First-principles data

Task: estimate the DFT-LDA result for thiospinel magnesium thiochromite (at 5 GPa).
Answer: theoretical electronic band gap 0.26 eV

Q: What does PBE+D3(BJ) give for 3R-WSe2 [R3m] (at 3 GPa)?
A: The a-axis length is 3.254 Å, the c is 18.53 Å, the D_calc is 10.02 g/cm^3, the average nearest-neighbour interatomic distance is 2.523 Å, the min. Se–1NN distance is 2.522 Å and the d_max from Se to its first coordination shell is 2.524 Å.
Experiment gives WSe2 (P63/mmc) at ambient pressure a density of 9.2 g/cm³.

Q: What does PBE+D3(BJ) give for cinnabar-type mercury oxide?
A: The E_form is -0.34 eV atom⁻¹.
Measurements on HgO (P3221) find a formation enthalpy of -21.4 kcal/mol, or -0.464 eV/atom (hexagonal, 298 K).

Task: estimate the r2SCAN meta-GGA result for orthorhombic Mn5FeSn2 [Amm2] (at 5 GPa).
Answer: N(E) within ~0.2 eV of EF 0.846 states/eV per atom, spin polarization ratio near the Fermi energy 2.79 % and maximum local spin moment 2.494 μ_B

Q: What does PET-OMAD-S (machine-learned potential) give for rhombohedral Zr3NbC4 [R-3m] (+1% biaxial strain in the (0001) plane)?
A: The mean atomic volume is 12.4 Å3/atom.

Q: What does r2SCAN+rVV10 give for monoclinic ordered Si0.5Ge0.5 [Cm] (+3% biaxial strain in the (001) plane)?
A: The mean atomic volume is 22.3 Å3/atom.

Task: estimate the GGA-PBE result for hexagonal yttrium orthoaluminate.
Answer: direction-averaged hole mass mh (harmonic mean) 1.194 m₀

Q: What does GGA-PBE give for a sheet of ZrS2 (-2% biaxial strain in its plane)?
A: The strain energy is 10.13 meV atom⁻¹ and the average in-plane stress σ2D (+ tensile, − compressive) is -1.967 N/m.

Q: What does DFT-LDA give for rhombohedral Sc2AlGa2N5 [R3m]?
A: The mean atomic volume is 9.7 Å3/atom.

Q: What does GGA-PBEsol give for K3CrF7 [P4/mbm] (spins ferromagnetic) (remark: doubtful: it includes the strain energy of another functional's geometry)?
A: The E_form is -2.71 eV atom⁻¹.

Task: estimate the GGA-PBE result for a free-standing 2D crystal of CoNiBr4 (+2.25% biaxial strain in its plane).
Answer: maximum local spin moment 2.420 μ_B and average in-plane stress σ2D (+ tensile, − compressive) 1.106 N/m

Q: What does r2SCAN meta-GGA give for tetragonal BaSrHfSnO6 [P4/nmm]?
A: The E_form is -3.05 eV atom⁻¹.